rev-vdW-DF2 run on CH₂OH* on Ir(111) finished: minimum adsorbate–surface C–Ir distance = 2.09 Å, minimum adsorbate–surface O–Ir distance = 2.24 Å, intra-adsorbate C–H bond length = 1.10 Å, intra-adsorbate C–O bond length = 1.48 Å, intra-adsorbate O–H bond length = 0.98 Å